First-principles data

Formula; Space group; System; Functional; Result
Mg5PdZn; P4/mmm; -; PBEsol; "average DOS within approximately ±0.2 eV of the Fermi level 0.375 states/eV per atom; Voigt–Reuss–Hill shear modulus 28.34 GPa; Hill-averaged Young's modulus 71.89 GPa; c11 97.31 GPa; c12 21.79 GPa; c13 40.99 GPa"
cubic ScZrRh2; Fm-3m, No. 225; -; SCAN; "average DOS within approximately ±0.2 eV of the Fermi level 0.751 states/eV per atom; average Fermi velocity 4.621 10⁵ m/s"
hexagonal CaVB4; P6/mmm, No. 191; -; WC; average DOS within approximately ±0.2 eV of the Fermi level 0.395 states/eV per atom
cubic HfAuAgZn; F-43m, No. 216; on the lattice of HfAuCuZn; HSE06; "average DOS within approximately ±0.2 eV of the Fermi level 0.253 states/eV per atom; average Fermi velocity 7.741 10⁵ m/s"
orthorhombic ZrNbWPd; Immm, No. 71; -2% uniaxial strain along [010]; optB88-vdW; average DOS within approximately ±0.2 eV of the Fermi level 0.741 states/eV per atom
tetragonal LaHg3Al; I4mm, No. 107; on the lattice of LaZn3Al; PBEsol; average DOS within approximately ±0.2 eV of the Fermi level 0.372 states/eV per atom
hexagonal TiCuZn; P6_3/mmc, No. 194; -; r2SCAN; "average DOS within approximately ±0.2 eV of the Fermi level 0.617 states/eV per atom; directionally averaged bare plasma frequency 3.932 eV; free-carrier plasma energy in the ab plane 3.390 eV; c-axis Drude plasma frequency 4.837 eV; direction-averaged resistivity scaling figure of merit (ρ0λ) 12.59 10⁻¹⁶ Ω m²; ab-plane ρ × λ 15.92 10⁻¹⁶ Ω m²"
orthorhombic HfZrSi; Ima2, No. 46; -; HSE06; average DOS within approximately ±0.2 eV of the Fermi level 0.361 states/eV per atom